Simulation summary

Calculations on the (110) surface of CdGeN2 (I-42d) (5.2 Å film) with PET-OMat-S (machine-learned potential) yield a surface energy of 1.37 J/m2. Calculations on the (110) surface of BeZnS2 (I-42d) (5.4 Å film) with DFT (PBEsol) yield a surface energy of 0.67 J/m2.